Calculated properties

Task: estimate the r²SCAN+U result for Pu₂BiK₃O₉ (space group C2).
Answer: enthalpy of formation -2.29 eV atom⁻¹

Task: estimate the r2SCAN meta-GGA result for La₂NH₃ (space group C2/m).
Answer: enthalpy of formation -1.00 eV atom⁻¹

Task: estimate the r²SCAN+rVV10 result for C₆H₆LiNO₄ (space group P2₁/c).
Answer: enthalpy of formation -0.58 eV atom⁻¹

Q: What does r²SCAN+U give for IrFe₂Ba₃O₉ (space group P-3m1)?
A: The enthalpy of formation is -2.19 eV atom⁻¹.

Task: estimate the r2SCAN meta-GGA result for AuRh₅Mg₆ (space group Cmmm).
Answer: enthalpy of formation -0.52 eV atom⁻¹

Q: What does r²SCAN+U give for YFeF5 (space group C2/c)?
A: The enthalpy of formation is -3.60 eV atom⁻¹.

Task: estimate the r2SCAN meta-GGA result for Fe₈WSc₃ (space group R3m).
Answer: enthalpy of formation -0.06 eV atom⁻¹

Q: What does r2SCAN meta-GGA give for MoNbGe₄ (space group C2/m)?
A: The enthalpy of formation is -0.17 eV atom⁻¹.

Q: What does r2SCAN meta-GGA give for ordered Zr₀.₇₅Ti₀.₂₅Ru (space group Pmmm)?
A: The enthalpy of formation is -0.72 eV atom⁻¹.

Task: estimate the r2SCAN meta-GGA result for Ho₃Na₃TeS₈ (space group R-3m).
Answer: enthalpy of formation -1.70 eV atom⁻¹

Q: What does r²SCAN+rVV10 give for C13H16N2O3Pd (space group P-1)?
A: The enthalpy of formation is -0.23 eV atom⁻¹.

Q: What does r2SCAN meta-GGA give for HoN (space group Fm-3m)?
A: The enthalpy of formation is -2.04 eV atom⁻¹.
Experiment gives HoN (Fm-3m) a formation enthalpy of -356 kJ/mol, or -1.84 eV/atom (rock salt).